compound	space group	system	method	outer atoms move out from slab middle (Ta) [Å]
TaGa2	Cmcm	(001) facet, outermost layer half a layer of TaGa2, subsurface TaGa2	r²SCAN	-0.17